{"compound": "Sm2Fe3Si5", "space_group": "P4/mnc", "method": "r²SCAN", "bulk modulus K [GPa]": 124}
{"compound": "TaNi15Ge4 (tantalum nickel germanide)", "space_group": "P4/mmm, tetragonal", "method": "r²SCAN", "L* value": 83, "CIELAB a*": 1, "b* coordinate in CIELAB colour space": 7, "C* value in CIELAB color space": 7}
{"compound": "intermetallic RhAl2", "space_group": "I4/mmm, tetragonal", "method": "r²SCAN", "daylight transmission at 10 nm thickness [%]": 30, "width of the energy range where the principal components of Re ε differ in sign [eV]": 0.00, "mean ε2 over 800–2500 nm (interband only, no Drude term)": 2.1}
{"compound": "intermetallic Mg4RhPd", "space_group": "P4/mmm, tetragonal", "method": "r²SCAN", "(ρλ)_max (worst transport axis) [×10⁻¹⁶ Ω m²]": 13.2}
{"compound": "RbAgGeF6", "space_group": "P312, trigonal", "method": "r²SCAN+SOC", "r²SCAN bandgap including SOC [eV]": 3.36}
{"compound": "MgAl2(PO4)2(OH)2·8H2O", "space_group": "P-1, triclinic", "method": "r²SCAN", "bulk modulus K [GPa]": 63}
{"compound": "intermetallic NdNi2In", "space_group": "Pmma, orthorhombic", "method": "r²SCAN", "ε2 at 3 eV excluding the intraband (Drude) term": 11, "ε2 at 5 eV excluding the intraband (Drude) term": 6.4}
{"compound": "intermetallic Y2IrAu3Ga4", "space_group": "P-4m2, tetragonal", "method": "r²SCAN", "DOS at EF [per eV per atom]": 0.43}